First-principles data

At the HSE level, a neutral O vacancy in GeK2O6Te (space group R3) (O-rich) shows an energy of formation of 2.5 eV. According to RPBE, a (310)-oriented surface of GaMn5 (space group C2/m) (slab: large) (remark: relaxed again to a volume 11% smaller than its try's) has an E_ads(C) from RPBE of 0.89 eV. At the r²SCAN level, CGe2Mo2 (space group P63/mmc) shows a heat of formation of 0.0 eV per atom. According to HSE, Li2GeTeO6 (space group R3) has a magnetic moment per atom of 0.0 Bohr magnetons per atom. According to r²SCAN, a (111)-oriented surface of Cr3Ni7 (space group C2/m) has a surface energy per unit area of 2.5 J/m². According to GGA-PBEsol, HfN4Sc4 (space group I4/m) has a magnetic moment per atom of 0.0 Bohr magnetons per atom. According to r2SCAN+rVV10, a (100)-oriented surface of I4KNbO (space group C2) has an E_vac − E_CBM (semilocal DFT) of 5.40 eV and an ionization potential (semilocal DFT) of 6.24 eV. According to r2SCAN+rVV10, BNiTa (space group Cmcm) has a magnetic moment per atom of 0.0 Bohr magnetons per atom.